Simulation summary

RPBE gives MoSi₂ (moly disilicide) (space group I4/mmm) (C11b structure, (011)[100] shear, all other stress components relaxed) (remark: not checked against measurements; in r2SCAN an instability sets in before the peak) an engineering shear strain at peak shear stress of 17.5 %.
RPBE predicts that W (wolfram) (space group Im3̄m) (under (110)[001] shear, all other stress components relaxed) (remark: not checked against measurements) has an engineering shear strain at peak shear stress of 31.5 %.
DFT (r2SCAN) predicts that Ge (germanium) (space group Fd3̄m) (under (110)[11̄0] shear, all other stress components relaxed) (remark: not checked against measurements) has an engineering shear strain at peak shear stress of 31.5 %.
DFT (r2SCAN) predicts that TiSi₂ (titanium disilicide) (space group Fddd) (C54 cell with b < a < c, fully relaxed shear deformation in the (001)[100] slip system) (remark: not checked against measurements) has an engineering shear strain at peak shear stress of 24.5 %.
DFT (r2SCAN) gives GaAs (gallium monoarsenide) (space group F4̄3m) (under (110)[11̄0] shear, all other stress components relaxed) (remark: not checked against measurements; another distortion may set in much earlier) an engineering shear strain at peak shear stress of 42 %.
RPBE gives ZnO (zinc monoxide) (space group P6₃mc) (B4 structure, fully relaxed (pure) shear in the (112̄2)[112̄3̄] system) (remark: not checked against measurements) an engineering shear strain at peak shear stress of 17.5 %.
RPBE gives Fe (elemental iron) (space group Im3̄m) (under (110)[11̄1] shear, all other stress components relaxed) (remark: not checked against measurements; functionals differ widely for this metal) an engineering shear strain at peak shear stress of 17.5 %.
DFT-PBEsol gives ZrB₂ (zirconium boride) (space group P6/mmm) (AlB₂ prototype, fully relaxed shear in the (112̄0)[0001] slip system) (remark: not checked against measurements; in r2SCAN an instability sets in before the peak) an engineering shear strain at peak shear stress of 29.7 %.
DFT (r2SCAN) predicts that AlN (aluminium nitride) (space group P6₃mc) (B4 structure, fully relaxed (pure) shear in the (0001)[21̄1̄0] system) (remark: not checked against measurements) has an engineering shear strain at peak shear stress of 26.1 %.
RPBE predicts that Ta (elemental tantalum) (space group Im3̄m) (under (110)[11̄1] shear, all other stress components relaxed) (remark: not checked against measurements) has an engineering shear strain at peak shear stress of 22 %.
RPBE gives AlAs (aluminium arsenide) (space group F4̄3m) (under (111)[11̄0] shear, all other stress components relaxed) (remark: not checked against measurements) an engineering shear strain at peak shear stress of 31.5 %.
DFT-PBEsol gives Ni (nickel) (space group Fm3̄m) (under (001)[100] shear, all other stress components relaxed) (remark: not checked against measurements) an engineering shear strain at peak shear stress of 12.2 %.
DFT (r2SCAN) gives NiSi (nickel monosilicide) (space group Pnma) (MnP prototype, b < a < c setting, pure shear stress on (101) along [010], other strains free to relax) (remark: not checked against measurements; not well converged with the k-mesh, so an early peak may not be real; the crystal gives way abruptly) an engineering shear strain at peak shear stress of 11.4 %.
RPBE predicts that CeO₂ (ceric oxide) (space group Fm3̄m) (cubic fluorite, shear plane (111), shear direction [112̄], all other σij = 0) (remark: not checked against measurements; in r2SCAN an instability sets in before the peak) has an engineering shear strain at peak shear stress of 21 %.
DFT (r2SCAN) predicts that Al3Sc (space group Pm-3m) (L12 structure, in shear on (111) along [1-10], other stresses relaxed) (remark: not checked against measurements) has an engineering shear strain at peak shear stress of 19.9 %.
DFT-PBEsol predicts that BN (boron nitride) (space group F4̄3m) (under (111)[1̄1̄2] shear, all other stress components relaxed) (remark: not checked against measurements) has an engineering shear strain at peak shear stress of 26.2 %.